m-hafnia, S–W complex (S_O–W_Hf), charge 0, spin 1, on the O site with 3 Hf at a mean 2.08 Å, about C1 symmetry, nucleus: W with 6 O at 2.07 to 2.18 Å and 1 S at 2.28 Å, part of the defect and with the most spin by DD-PBE0 on HSE06 geometries -> net spin on the atom (in its Voronoi cell) 1.468 electrons
diamond cubic Si (space group Fd-3m), Au on Si's site next to S on Si's site, charge +1, spin 1, about C3v symmetry, nucleus: Au with 3 Si at 2.40 Å and 1 S at 2.71 Å, part of the defect and with the most spin by DD-PBE0 on HSE06 geometries (remark: the ground state is unsure) -> net spin on the atom (in its Voronoi cell) 0.359 electrons
ordered Hf₀.₅Zr₀.₅O₂ (space group Pc, No. 7), Al–W complex (Al_Zr–W_Hf), polar orthorhombic phase, Hf and Zr in alternate (001) planes, charge 0, spin 1/2, about C1 symmetry, nucleus: W with 7 O at 1.91 to 2.25 Å, part of the defect and with the most spin by PBEsol on HSE06 geometries -> net spin on the atom (in its Voronoi cell) 0.673 electrons
4H-silicon carbide, substitutional Mo on the Si site (Mo_Si), 4H polytype, charge 0, spin 1, on the quasi-cubic site of Si, about C3v symmetry, nucleus: Mo with 4 C at 2.02 to 2.07 Å, part of the defect and with the most spin by r2SCAN on HSE06 geometries -> net spin on the atom (in its Voronoi cell) 1.516 electrons
alpha-aluminum oxide (space group R-3c, No. 167), substitutional Cr on the Al site (Cr_Al), charge -2, spin 5/2, about C3 symmetry, nucleus: Cr with 3 O at 2.01 Å, part of the defect and with the most spin by HSE06 -> net spin on the atom (in its Voronoi cell) 4.371 electrons, net s spin on the atom (in its PAW sphere) 0.041 electrons, net p spin on the atom (in its PAW sphere) 0.058 electrons, net d spin on the atom (in its PAW sphere) 4.179 electrons